α-cristobalite SiO2(101) with 4.9 Si-H per nm², O atom (in OH; bonded to H, and to Si of the surface; accepting an H bond from O) of reacted O3 (split into OH (with H from the slab, on Si) and HO2 (with H from the slab, on Si)), coverage 0.61 per nm²
functional: PBEsol ΔSCF on r²SCAN+rVV10 geometries
remark: its lab check passed, but had no case like this; other products may be lower
O 1s binding energy (referenced to the vacuum level of the adsorbate-free surface, calibrated to one measured line): 538.68 eV
O 1s core-level shift with respect to the substrate line: 0.97 eV

hydroxylated monoclinic HfO2(-111), with 2.3 terminal OH, 2.3 bridging OH and 2.3 H2O per nm², surface O atom (bonded to H and Hf, and to Al of the adsorbate; level with the adsorbate-free surface's top heavy atom) beside the adsorbed product of the step O-H* + AlMe3 → O-AlMe2* + CH4, coverage 0.76 per nm²
functional: r²SCAN ΔSCF on r²SCAN+rVV10 geometries
remark: its lab check passed, but had no case like this; the product may have lower forms
O 1s binding energy (referenced to the vacuum level of the adsorbate-free surface, calibrated to one measured line): 536.71 eV
O 1s core-level shift with respect to the substrate line: 1.97 eV
initial-state component of the O 1s binding energy shift with respect to the substrate line: 0.56 eV
final-state (screening) contribution to the O 1s binding energy shift from the substrate line: 1.41 eV